Computed values

At the rev-vdW-DF2 level, N₂H₄ on Pt(111) (remark: this method missed its lab check) shows a ΔE_ads (negative for stable adsorption) of -1.53 eV and a formation energy referenced to gas-phase NH₃ and H₂ of 0.36 eV.
At the rev-vdW-DF2 level, MgCp2 adsorbed on Mo(110), with half a layer of O in threefold hollows (2×1) (associative (non-dissociative) adsorption at 0.89 nm⁻²) (remark: not checked against measurements; partly dissociated, with a bond stretched by over 18%) shows a binding energy to the surface (negative if bound) of -1.65 eV.
At the rev-vdW-DF2 level, 1,2,4-triazole adsorbed on bare TiN(100) (associative (non-dissociative) adsorption at 0.86 nm⁻²) (remark: the same calculation in r2SCAN+rVV10 missed its lab check) shows a binding energy to the surface (negative if bound) of -1.03 eV.
At the HSE06-D3//r2SCAN+rVV10 level, aniline adsorbed on 4H-SiC(0001), with one H on each top Si atom (coverage 1.02 per nm², intact) (remark: not checked against measurements) shows a binding energy to the surface (negative if bound) of -0.59 eV.
At the rev-vdW-DF2//r2SCAN+rVV10 level, SiMe3(OH) adsorbed on hydroxylated monoclinic HfO2(-111), with 2.3 terminal OH and 2.3 bridging OH per nm² (associative (non-dissociative) adsorption at 0.76 nm⁻²) (remark: not checked against measurements) shows a binding energy to the surface (negative if bound) of -1.37 eV.
According to HSE06-D3//r2SCAN+rVV10, SiMe3(NMe2) adsorbed on β-Si3N4(0001) with 6.0 OH and 6.0 NH per nm² (associative (non-dissociative) adsorption at 0.67 nm⁻²) (remark: not checked against measurements; the surface is metastable, as it has a lower form) has a binding energy to the surface (negative if bound) of -0.99 eV.
At the RPA+rSE@PBEsol//r2SCAN+rVV10 level, BCl₃ on hydroxylated α-Al₂O₃(0001) with 15.3 bridging OH per nm² (associative (non-dissociative) adsorption at 0.73 nm⁻²) (remark: not checked against measurements; a bond of the surface opens) shows a binding energy to the surface (negative if bound) of -1.35 eV.
At the RPBE-D3//r2SCAN+rVV10 level, HfCp2Cl2 adsorbed on Si(100)-(2×1), with one Cl on each dimer atom (associative (non-dissociative) adsorption at 0.85 nm⁻²) (remark: not checked against measurements) shows a binding energy to the surface (negative if bound) of -0.50 eV.
At the RPBE-D3//r2SCAN+rVV10 level, MeOH adsorbed on hydroxylated monoclinic ZrO2(-111), with 4.5 bridging OH per nm² (associative (non-dissociative) adsorption at 0.75 nm⁻²) (remark: not checked against measurements; a bond of the surface opens) shows a binding energy to the surface (negative if bound) of -1.11 eV.
According to ωB97M-V//r2SCAN+rVV10, NF₃(ads) on a-SiO₂, Si-CH₃ site density 4.1 /nm² (associative (non-dissociative) adsorption at 0.69 nm⁻²) (remark: not checked against measurements; one small patch, and a learned potential made the glass; at best metastable, as a reacted form is lower in r2SCAN+rVV10) has a binding energy to the surface (negative if bound) of -0.32 eV.
According to optB88-vdW//rev-vdW-DF2, MoOBr₂ adsorbed on the Si-terminated Mo₃Si(110) surface (remark: the same calculation in rev-vdW-DF2 missed its lab check) has a ΔE_ads (negative for stable adsorption) of -4.09 eV and an E_form using solid Mo and HBr, H₂O and H₂ gases as references of -3.47 eV.
At the rev-vdW-DF2//r2SCAN+rVV10 level, a substrate-free MoS₂ monolayer with sulfur vacancies on 1/16 of its top-face S sites and adsorbed Si₂H₆ (associative (non-dissociative) adsorption at 0.72 nm⁻²) (remark: not checked against measurements; at best metastable, as a reacted form is lower in r2SCAN+rVV10) shows a binding energy to the surface (negative if bound) of -0.35 eV.